DFT results

formula	symmetry	functional	atomic volume [Å³ per atom]
Rh₆In₃Sn₂B₂	P6̄2m	r2SCAN	16.1